First-principles data

Formula	Space group	Case	expt.	Method	Result
cadmium orthogermanate (Cd2GeO4)	No. 55	-	Cd2GeO4 (amorphous): electron mass 0.33 m_e	DFT (PBEsol)	m_e* 0.14 mₑ
NiAgCu6	No. 10	-	-	EAM (force field)	mean atomic volume 12.6 Å³ per atom
CuNCO	P21/m	+1.5% biaxial strain in the (001) plane, other dimensions held	-	HSE06+D3	average nearest-neighbor distance 1.357 Å; shortest O–neighbor distance in the first coordination shell 1.178 Å; longest O–neighbour distance in the first coordination sphere 1.178 Å
MgBeSnPbP4	No. 40	-	-	PET-OMAD-S+D3(BJ) (machine-learned potential)	mean atomic volume 21.8 Å³ per atom